| crystal | symmetry | case | method | remark | result |
|---|---|---|---|---|---|
| amorphous oxide with a metal composition of In:Ga:Zn = 10:1:1 | - | O atom (bonded to 3 In; 2.96 Å from the defect) at an O vacancy holding one H (charge +1; as H on metal; the missing O was bonded to 4 In; nearest metals In at 2.1 Å, In at 2.1 Å, In at 2.5 Å, In at 2.9 Å and Zn at 3.7 Å) | HSE06 on r²SCAN geometries | such values missed their lab check; a learned potential made the glass | NQCC C_Q for ¹⁷O 5.24 MHz |
| Co substituting for Al at the Σ5 (310)[001] symmetric tilt grain boundary in CsCl-type RhAl | - | one solute atom per 0.84 nm² | DFT (PBEsol) | not checked against measurements | E_seg at the most stable segregation site, relative to a substitutional site in bulk RhAl (negative if bound) -0.32 eV |
| diffusion of the interstitial Cl along the Σ7 (21-30) twin boundary in WC-type TaN | - | - | DFT (r2SCAN) | not checked against measurements; a path might leave an antisite behind | migration activation energy E_a,m parallel to [4-510] 6.89 eV |
| gaseous Bi(SiH3)3 | - | name: tris(silyl)bismuth | G0W0@ωB97X-D3(BJ)//ωB97X-D3(BJ) | - | binding energy of occupied level 1, counted from the highest, with levels of like energy grouped 9.1 eV |
| splitting of surface-bound SiH3N(CH3)2 into adsorbed SiH2N(CH3)2 and one hydrogen adatom on the silicon-terminated (10-12) face of TaSi2 precovered with 7.9 bromine atoms per square nanometer | - | simulation cell of 1.53 nm² in the surface plane | harmonic transition-state theory on r²SCAN+rVV10//rev-vdW-DF2 | the same calculation in rev-vdW-DF2 missed its lab check on clean surfaces' barriers; the layer has a lower arrangement that the search missed; the surface itself rearranges; the layer rearranges into a higher form than its reference, and a lower one may exist; may include a further rebuilding of the surface; may be too fast, as any rise to the separated fragments isn't counted | log10(s_r) at 300 °C, with s_r the reactive sticking coefficient without blocking by the layer -13.6 |
| aqueous cleavage of the Si-O bond of Si(CH2CH2CF3)(OH)2-OSiH3 (a cluster model of a low-k film or a silane's monolayer) by H3PO4 | - | plus 3 explicit H2O, etchant conc. 1 M, proceeding associatively | r²SCAN-D4/SMD//B3LYP-D4 | this method missed its lab check | Gibbs free energy of the reactant complex relative to the separated reactants at 25 °C 8.6 kJ/mol; G_rel of the 1st TS (Si–O formation with 2-fold H transfer, 25 °C, separated reactants as reference) 72.3 kJ/mol; Gibbs free energy change for forming the intermediate adduct from the separated reactants at 25 °C 67.2 kJ/mol; Gibbs free energy of the product complex relative to the separated reactants at 25 °C 18.1 kJ/mol |
| InP | P63mc | wurtzite structure, in shear on (10-10) along [-12-10], other stresses relaxed | RPBE | not checked against measurements | engineering shear strain γ_m corresponding to the stress maximum 28 % |
| Cu(acac) adsorbed on Al/Cu-terminated η2-CuAl(001) (axes b < c < a) | - | acac: acetylacetonate | optB88-vdW//rev-vdW-DF2 | the same calculation in rev-vdW-DF2 missed its lab check | ΔE_form (ref. Cu(s), CH4(g), H2O(g), H2(g)) 3.03 eV |
| amorphous oxide of In and Ga in the atomic ratio 3:1 | - | O atom (bonded to 4 In; 3.78 Å from the defect) at an O vacancy (charge 0; the missing O was bonded to 3 In; nearest metals In at 1.6 Å, In at 1.8 Å, In at 2.3 Å, Ga at 3.6 Å and In at 3.8 Å) | DFT (r2SCAN) | not checked against measurements; a learned potential made the glass; with the core hole its sign may differ | initial-state ΔBE(O 1s) vs. the O mean in the defect-free film 0.10 eV; O 1s binding energy shift in the initial-state approximation, relative to the same atom without the defect 0.06 eV |
| beta-Ga2O3 | - | Be-Si pair (Be_Ga–Si_Ga), charge +1, spin 1/2, on the Ga site with 4 O at a mean 1.84 Å and the Ga site with 4 O at a mean 1.84 Å, about Cs symmetry, nucleus: Ga with 4 O at 1.83 to 1.89 Å, 4.37 Å from the atom with the most spin | hybrid DFT (HSE06) | the isotropic part lacks core polarization | Fermi contact term for ⁶⁹Ga -2.81 MHz; dipolar hyperfine coupling T(⁶⁹Ga) (A∥ = A_iso + 2T) 0.20 MHz |
| (110) surface of CuCl | - | reaction Cu(NMe3)* + NMe3(g) → Cu(NMe3)2* at a top Cu atom (originally bonded to 3 Cl), lateral cell area of 1.60 nm² | HSE06-D3(BJ)//r²SCAN+rVV10 | not checked against measurements; the whole slab distorted, so it may not be the real surface | reaction energy of the ligand's uptake -0.71 eV |
| amorphous oxide of In and Ga in the atomic ratio 1:1 | - | O atom (bonded to 1 In and 2 Ga; 2.52 Å from the defect) at an O vacancy holding one H (charge +1; as H on metal; the missing O was bonded to 3 Ga; nearest metals Ga at 1.7 Å, Ga at 2.0 Å, Ga at 2.3 Å, Ga at 3.3 Å and In at 3.5 Å) | DFT (r2SCAN) | not checked against measurements; a learned potential made the glass; without the cell's charged background, about 0.2 eV higher per unit of positive charge; with the core hole its sign may differ | initial-state ΔBE(O 1s) vs. the O mean in the defect-free film 0.30 eV; O 1s binding energy shift in the initial-state approximation, relative to the same atom without the defect -0.20 eV |